First-principles data

Task: estimate the HSE result for zirconium-site gold in monoclinic zirconia (M$_{tot}$ = 1 μ_B at q = +2, M$_{tot}$ = 0 μ_B at q = +1, metastable state at q = +1) (remark: from an extrapolated curve; such values missed their lab check).
Answer: lattice relaxation energy in charge state +2, starting from the relaxed structure of charge state +1 1.00 eV and Huang–Rhys S of the final charge state +2 after a vertical transition at the geometry of charge state +1 25

Q: What does RPBE on rescaled r2SCAN geometries give for the Ag_Cu–P_Cu defect pair in copper (Cu) (Fm$\bar{3}$m) (supercell with 108 lattice sites) (remark: the same calculation in r2SCAN missed its lab check on indium's pairs in Cu and Ag)?
A: The binding energy of the lowest-energy configuration found (positive = attractive) is 0.003 eV.